{"formula": "CdZnO2", "sg": "P-4m2", "xc": "GGA-PBEsol", "remark": "without LO-TO splitting", "highest Γ-point phonon frequency [cm-1]": 495}
{"formula": "CdLiSBr", "sg": "P3m1", "xc": "v2-sregTM", "conduction-band effective mass [mₑ]": 0.23}